{"compound": "telluronevskite (Bi3TeSe2)", "space_group": "P-3m1", "system": "(0001) surface", "method": "r2SCAN+rVV10", "surface energy σ [J/m²]": 0.2}